{"compound": "Hf₆C₅", "space_group": "C2/m, no. 12", "system": "Clᵢ center", "method": "DFT (r2SCAN)", "binding energy for single-Cl insertion [eV]": 1.04, "lattice volume expansion due to a single chlorine interstitial [Å³]": 10.4, "change in total magnetic moment of the cell on adding one Cl atom [μB]": 0.00}
{"compound": "CdHg₂Te₃", "space_group": "Cc, no. 9", "system": "Clᵢ center", "method": "r²SCAN+rVV10", "remark": "with the framework broken", "binding energy for single-Cl insertion [eV]": -0.31}
{"compound": "Zr₃Sc₅N₈", "space_group": "R3̄m, no. 166", "system": "Clᵢ center", "method": "DFT (r2SCAN)", "remark": "with one N atom pushed out of its site, with the framework broken", "binding energy for single-Cl insertion [eV]": -5.98}
{"compound": "andalusite-type Al₂GeO₅", "system": "Clᵢ center", "method": "DFT (r2SCAN)", "binding energy for single-Cl insertion [eV]": -1.44, "lattice volume expansion due to a single chlorine interstitial [Å³]": 2.9, "change in total magnetic moment of the cell on adding one Cl atom [μB]": 1}
{"compound": "ε-Cu3Sn", "space_group": "Pmmn", "system": "interstitial Cl", "method": "DFT (r2SCAN)", "remark": "with the framework broken", "binding energy for single-Cl insertion [eV]": -1.83}
{"compound": "Mo2AlC MAX phase", "space_group": "P63/mmc", "system": "interstitial Cl", "method": "DFT (r2SCAN)", "binding energy for single-Cl insertion [eV]": -2.43, "lattice volume expansion due to a single chlorine interstitial [Å³]": 17.9, "change in total magnetic moment of the cell on adding one Cl atom [μB]": 0.77}
{"compound": "Zr3Cu4Ge6", "space_group": "I4/mmm", "system": "interstitial Cl", "method": "DFT (r2SCAN)", "remark": "with the framework broken", "binding energy for single-Cl insertion [eV]": -2.71}
{"compound": "Hf₃ScN₄", "space_group": "Pm3̄m, no. 221", "system": "Clᵢ center", "method": "DFT (r2SCAN)", "remark": "with one N atom pushed out of its site, with the framework broken", "binding energy for single-Cl insertion [eV]": -6.92}
{"compound": "TaTiSi", "space_group": "Fddd, no. 70", "system": "Clᵢ center", "method": "DFT (r2SCAN)", "binding energy for single-Cl insertion [eV]": -3.17, "lattice volume expansion due to a single chlorine interstitial [Å³]": 17.5, "change in total magnetic moment of the cell on adding one Cl atom [μB]": 0.77}
{"compound": "Sr3W2O9", "space_group": "C2/c", "system": "interstitial Cl", "method": "DFT (r2SCAN)", "remark": "for that concentration alone, with the framework broken", "binding energy for single-Cl insertion [eV]": -2.25}
{"compound": "HfTi2N2", "space_group": "Immm", "system": "interstitial Cl", "method": "DFT (r2SCAN)", "binding energy for single-Cl insertion [eV]": 0.08, "lattice volume expansion due to a single chlorine interstitial [Å³]": 10.4, "change in total magnetic moment of the cell on adding one Cl atom [μB]": 0.00}
{"compound": "MnCuAs", "space_group": "Pnma", "system": "interstitial Cl", "method": "DFT (r2SCAN)", "remark": "may include the filling of a band, for that concentration alone, with the framework broken", "binding energy for single-Cl insertion [eV]": -2.17}